Compound; Symmetry; System; Method; Volume [Å^3/atom]
orthorhombic Sc2AgZn; No. 51; +0.5% biaxial strain parallel to (001); DFT-PBEsol; 19